HSE06-D3(BJ)//r²SCAN+rVV10 gives the etch step (*N)2SiF2 + CF4(g) → (*N)SiF3 + *N(CF3) (CF4 breaking the Si-N back bond; once the site has reacted with 1 HF; the site also has a dative bond to *NH2) on β-Si$_{3}$N$_{4}$(0001) slab covered with 6.0 F/nm² and 6.0 NH/nm² (1.50 nm² slab model) (remark: not checked against measurements) an E$_{ads}$ = E(surface + reactant) − E(surface) − E(reactant) of -0.14 eV and a ΔE$_{rxn}$ from isolated reactants to product of 0.43 eV.
RPBE//r²SCAN+rVV10 gives the reaction O-Ge(OEt)3* + NH3 → O-Ge(NH2)(OEt)2* + EtOH (co-reactant's ligand exchange; following O-H* + Ge(OEt)4 → O-Ge(OEt)3* + EtOH; the grafted Ge is bonded to one O of the surface) on OH-terminated α-cristobalite SiO$_{2}$(101) with 4.9 OH nm⁻² as single silanols (lateral cell size 1.63 nm²) (remark: not checked against measurements) an E(pre-reaction complex) − E(surface) − E(gas-phase reactant) of -0.41 eV, a ΔE$_{rxn}$ (separated reactants → separated products) of 0.14 eV, a reaction energy at the best site found, after byproduct desorption and relative to the separated reactants of -0.11 eV, a ΔE (separated reactants → adsorbed products, before desorption) of 0.00 eV and a volatile by-product desorption energy of 0.14 eV.
RPBE//r²SCAN+rVV10 gives the etch step (*Ge)(*GeH)2GeBr + H2O(g) → (*Ge)(*GeH)GeBr(OH) + *GeH2 (H2O breaking the Ge-Ge chain bond) on Ge(110) with a monolayer of H (one on each outermost Ge atom) (1.36 nm² slab model) (remark: not checked against measurements) an E$_{ads}$ = E(surface + reactant) − E(surface) − E(reactant) of -0.04 eV and a ΔE$_{rxn}$ from isolated reactants to product of 1.87 eV.
RPBE//r²SCAN+rVV10 gives the reaction N2H4(g) → NH2* + NH2* (dissociative adsorption; NH2 goes to the Al adatom and NH2 to the N rest atom) at an adatom and the nearest rest atom (bare Al and bare N) on clean AlN(000-1)-2×2 with Al adatoms (1.00 nm² cell) (remark: not checked against measurements) an adsorption energy before reaction, E(adsorbed) − E(separated) of -1.54 eV and an energy of reaction, from isolated reactants to product of -2.51 eV.
RPBE//r²SCAN+rVV10 gives the ligand transfer F* + Hhfac → hfac* + HF, which hands hfac to a top Ga atom (originally bonded to 5 F) on fivefold-coordinated site on GaF$_{3}$(01$\bar{1}$2) (A = 2.01 nm² per surface cell) (remark: not checked against measurements) an E$_{ads}$ of the reactant prior to reaction (more negative = stronger binding) of -0.06 eV, a ΔE$_{rxn}$ (separated reactants → separated products) of 0.70 eV, a reaction energy before product desorption, relative to the separated reactants of 0.65 eV and a ΔE$_{des}$ of the gaseous product of 0.05 eV.
r²SCAN+rVV10 predicts that the ligand transfer Cl* + Hhfac → hfac* + HCl, which hands hfac to a top Ga atom (originally bonded to 3 N and 2 Cl) on GaN(0001) with 75 % Cl coverage relative to top-layer Ga (A = 1.05 nm² per surface cell) (remark: not checked against measurements; the polar slab has an unscreened field) has an E$_{ads}$ of the reactant prior to reaction (more negative = stronger binding) of -0.50 eV and a net reaction energy including product desorption, relative to the separated reactants, for the lowest-energy surface form found of 0.23 eV.
ωB97M-V//r²SCAN+rVV10 gives the etch step *TiCl + HCl(g) → *TiCl-Cl + H (on 1 O) (HCl splitting its H-Cl bond; once the site has reacted with 1 HCl) on bare anatase TiO2(001) (1.28 nm² cell) (remark: not checked against measurements; the surface is metastable, as it has a lower form) an E$_{ads}$ of the reactant prior to reaction (more negative = stronger binding) of -0.25 eV.
HSE06-D3(BJ)//r²SCAN+rVV10 gives the reaction O-AlMeCl* + H2O → O-AlCl(OH)* + CH4 (co-reactant's ligand exchange; following O-H* + AlMe2Cl → O-AlMeCl* + CH4; the grafted Al is bonded to one O and one OH of the surface) on a-HfO$_{2}$ (6.7 OH/nm²) (lateral cell size 1.19 nm²) (remark: not checked against measurements; one patch of a glass that a learned potential made) an E(pre-reaction complex) − E(surface) − E(gas-phase reactant) of -0.75 eV, a ΔE$_{rxn}$ (separated reactants → separated products) of -1.65 eV, a ΔE (separated reactants → adsorbed products, before desorption) of -2.00 eV and a volatile by-product desorption energy of 0.35 eV.
HSE06-D3(BJ)//r²SCAN+rVV10 predicts that the reaction C2H2(g) → C2H2* (addition to dangling bonds; one C atom bonds to the bare site) at a bare C atom on otherwise H-covered diamond(110) (an adjacent C capped with H, A$_{cell}$ = 1.07 nm²) (remark: not checked against measurements) has an E(pre-reaction complex) − E(surface) − E(gas-phase reactant) of -0.25 eV and a reaction energy ΔE$_{r}$ with respect to the isolated reactants of -0.56 eV.
HSE06-D3(BJ)//r²SCAN+rVV10 predicts that the etch step (*Si)(*SiH)Si(OH)2 + H2O(g) → (*Si)Si(OH)3 + *SiH2 (H2O breaking the Si-Si chain bond; once the site has reacted with 1 H2O) on Si(110) with a monolayer of H (one on each outermost Si atom) (1.25 nm² slab model) (remark: not checked against measurements) has an E$_{ads}$ = E(surface + reactant) − E(surface) − E(reactant) of -0.46 eV and a ΔE$_{rxn}$ from isolated reactants to product of -0.19 eV.
r²SCAN+rVV10 gives the ligand transfer F* + AlCl(CH3)2 → CH3* + AlFCl(CH3), which hands CH3 to the added Zn atom (originally bonded to 5 F) on ZnF2(110) with one added ZnF2 unit (1.65 nm² cell) (remark: not checked against measurements) an E$_{ads}$ of the reactant prior to reaction (more negative = stronger binding) of -2.43 eV.
HSE06-D3(BJ)//r²SCAN+rVV10 gives the etch step *GaCl + HCl(g) → *GaCl-Cl + H (on 1 Sb) (HCl splitting its H-Cl bond; once the site has reacted with 1 HCl) on (110) face of GaSb with no preadsorbed species (1.58 nm² slab model) (remark: not checked against measurements) an E$_{ads}$ = E(surface + reactant) − E(surface) − E(reactant) of -0.67 eV.
RPBE//r²SCAN+rVV10 predicts that the reaction CCl4(g) → CCl3* + Cl* (dissociative adsorption; CCl3 goes to the As atom and Cl to the In atom) at a threefold atom at the trench's edge and the dimer atom that it bears (bare In and bare As) on clean InAs(001)-β2(2×4) (2.96 nm² cell) (remark: not checked against measurements) has an adsorption energy before reaction, E(adsorbed) − E(separated) of 0.26 eV and an energy of reaction, from isolated reactants to product of -1.12 eV.
ωB97M-V//r²SCAN+rVV10 predicts that the reaction H(g) + F* → HF(g) (abstraction by a radical) at a surface Si atom at a step's edge on otherwise H-covered 4H-SiC(000-1) with bilayer steps (a neighbouring Si bears H, 2.62 nm² cell) (remark: not checked against measurements) has an adsorption energy before reaction, E(adsorbed) − E(separated) of 0.03 eV, a reaction energy ΔE, separated reactants → adsorbed products (before desorption) of 0.55 eV and an energy of desorption of the gaseous product of 0.34 eV.
RPBE//r²SCAN+rVV10 gives the reaction Si3H8(g) → Si2H5* + SiH3* (dissociative adsorption; Si2H5 goes to the Ge atom and SiH3 to the Sn atom) at the two atoms of one dimer (bare Ge and bare Sn) on otherwise H-passivated Ge(001)-2×1 surface (lateral cell area of 2.56 nm²) (remark: not checked against measurements) an adsorption energy before reaction, E(adsorbed) − E(separated) of 0.23 eV and a best-site reaction energy, separated reactants to product (best of the sites found) of -0.78 eV.
HSE06-D3(BJ)//r²SCAN+rVV10 gives the reaction Si(SiH3)4(g) + H* → Si(SiH3)3* + SiH4(g) (exchange with a surface group; the two bonds swap partners) at a surface Ge atom next to Si on H/Si(001)-(2×1) (lateral cell area of 2.36 nm²) (remark: not checked against measurements) an adsorption energy before reaction, E(adsorbed) − E(separated) of -0.78 eV and a ΔE$_{rxn}$ from the separated reactants to the separated products of -0.94 eV.
RPBE//r²SCAN+rVV10 gives the etch step COF2(g) → COF (on 1 Al and 1 O) + F (on 1 Al) (COF2 breaking its C-F bond) on α-Al$_{2}$O$_{3}$ (1$\bar{1}$02) surface without adsorbates (1.22 nm² slab model) (remark: not checked against measurements) an E$_{ads}$ = E(surface + reactant) − E(surface) − E(reactant) of 0.17 eV and a ΔE$_{rxn}$ from isolated reactants to product of -1.66 eV.
RPBE//r²SCAN+rVV10 predicts that the ligand transfer Cl* + HBr → Br* + HCl, which hands Br to a top Ni atom (originally bonded to 5 Cl) on NiCl$_{2}$(10$\bar{1}$4) surface (A = 1.44 nm² per surface cell) (remark: not checked against measurements) has an E$_{ads}$ of the reactant prior to reaction (more negative = stronger binding) of 0.05 eV, a ΔE$_{rxn}$ (separated reactants → separated products) of -0.09 eV and a reaction energy before product desorption, relative to the separated reactants of 1.10 eV.
rev-vdW-DF2//r²SCAN+rVV10 predicts that the reaction NH3(g) → NH2* + H* (dissociative adsorption; NH2 goes to the Ga atom and H to the P atom) at two bonded surface atoms (bare Ga and bare P) on clean (110) surface of GaP (lateral cell size 1.25 nm²) (remark: not checked against measurements) has an E(pre-reaction complex) − E(surface) − E(gas-phase reactant) of -1.31 eV and a reaction energy ΔE$_{r}$ with respect to the isolated reactants of -0.41 eV.
HSE06-D3(BJ)//r²SCAN+rVV10 predicts that the reaction CBr4(g) → CBr3* + Br* (dissociative adsorption; CBr3 goes to the P atom and Br to the In atom) at two top atoms that face each other across a trough (bare In and bare P) on bare InP(110) surface (lateral cell area of 1.47 nm²) (remark: not checked against measurements) has an adsorption energy before reaction, E(adsorbed) − E(separated) of -0.86 eV and a best-site reaction energy, separated reactants to product (best of the sites found) of -2.36 eV.
HSE06-D3(BJ)//r²SCAN+rVV10 with a ωB97M-V cluster correction gives the reaction B2H6(g) → BH3* + BH3(g) (dissociative adsorption; one BH3 stays on the Ga atom) at the two atoms of one dimer (bare Ge and bare Ga) on otherwise H-passivated Ge(001)-2×1 surface (lateral cell area of 2.56 nm²) (remark: not checked against measurements) an adsorption energy before reaction, E(adsorbed) − E(separated) of -0.40 eV and a ΔE$_{rxn}$ from the separated reactants to the separated products of 0.58 eV.
rev-vdW-DF2//r²SCAN+rVV10 gives the reaction Te(C2H5)2(g) → TeC2H5* + C2H5* (dissociative adsorption; TeC2H5 goes to the Ga atom and C2H5 to the As atom) at two bonded surface atoms (bare Ga and bare As) on bare GaAs(110) surface (lateral cell area of 1.35 nm²) (remark: not checked against measurements) an adsorption energy before reaction, E(adsorbed) − E(separated) of -1.23 eV and an energy of reaction, from isolated reactants to product of -1.35 eV.
r²SCAN+rVV10 predicts that the reaction ZnEt2 → ZnEt* + Et* (dissociative adsorption) on (2×1)-O/W(110) with 1/2 ML of O at 3-fold sites (lateral cell area of 1.13 nm²) (remark: not checked against measurements) has an adsorption energy before reaction, E(adsorbed) − E(separated) of -1.33 eV and an energy of reaction, from isolated reactants to product of -2.12 eV.
r²SCAN+rVV10 predicts that the reaction Ga(C2H5)3(g) → Ga(C2H5)2* + C2H5* (dissociative adsorption; Ga(C2H5)2 goes to the In adatom and C2H5 to the In rest atom) at an adatom and the nearest rest atom (bare In and bare In) on clean InN(0001)-(2×2) with In adatoms (lateral cell area of 1.30 nm²) (remark: not checked against measurements) has an adsorption energy before reaction, E(adsorbed) − E(separated) of -1.48 eV and an energy of reaction, from isolated reactants to product of -1.49 eV.
RPBE//r²SCAN+rVV10 predicts that the reaction H2O → OH* + H* (dissociative adsorption) on adsorbate-free monoclinic WO$_{3}$(001) (lateral cell area of 1.08 nm²) (remark: not checked against measurements) has an adsorption energy before reaction, E(adsorbed) − E(separated) of -0.38 eV, an energy of reaction, from isolated reactants to product of 0.95 eV and a best-site reaction energy, separated reactants to product (best of the sites found) of 0.82 eV.
r²SCAN+rVV10 predicts that the ligand transfer F* + CF3COOH → CF3COO* + HF, which hands CF3COO to a top Li atom (originally bonded to 5 F) on LiF(100) surface (A = 1.18 nm² per surface cell) (remark: not checked against measurements) has an E$_{ads}$ of the reactant prior to reaction (more negative = stronger binding) of -0.72 eV.
r²SCAN+rVV10 predicts that the reaction Ti(NMe2)4 → Ti(NMe2)3* + NMe2* (dissociative adsorption) on bare Pt(111) (1.07 nm² cell) (remark: not checked against measurements; its electronic state is in doubt) has an adsorption energy before reaction, E(adsorbed) − E(separated) of -3.57 eV and a best-site reaction energy, separated reactants to product (best of the sites found) of -3.60 eV.
rev-vdW-DF2//r²SCAN+rVV10 gives the reaction Zn(C2H5)2(g) → ZnC2H5* + C2H5* (dissociative adsorption; ZnC2H5 goes to the Sb atom and C2H5 to the In atom) at two bonded surface atoms (bare In and bare Sb) on clean InSb(110) (1.80 nm² cell) (remark: not checked against measurements) an adsorption energy before reaction, E(adsorbed) − E(separated) of -0.68 eV and an energy of reaction, from isolated reactants to product of -0.81 eV.
rev-vdW-DF2//r²SCAN+rVV10 gives the etch step CH3F(g) → CH3 (on 3 Ni) + F (on 3 Ni) (CH3F breaking its C-F bond) on clean Ni(111) surface (A = 0.83 nm² per surface cell) (remark: not checked against measurements) an E$_{ads}$ of the reactant prior to reaction (more negative = stronger binding) of -0.18 eV and a reaction energy referenced to the separated reactants of -0.98 eV.
HSE06-D3(BJ)//r²SCAN+rVV10 gives the reaction SiH2Cl2(g) → SiH2Cl* + Cl* (dissociative adsorption; SiH2Cl goes to the Ge atom and Cl to the B atom) at the two atoms of one dimer (bare Ge and bare B) on otherwise H-covered Ge(001)-2×1 (2.56 nm² cell) (remark: not checked against measurements) an adsorption energy before reaction, E(adsorbed) − E(separated) of -0.54 eV.